Calculated properties

Crystal	Symmetry	System	Functional	Volume [Å³ per atom]
tetragonal LuScV2O8	I-4m2	-	r2SCAN+D3(BJ)-ATM	12.2
cubic PdGaSn	F-43m	-	HSE06	20.0
GaAlB2N4	R3m	-0.5% biaxial strain in the (0001) plane	r2SCAN	8.3
rhombohedral Zr3Te4	R-3m	-	r2SCAN+rVV10	28.0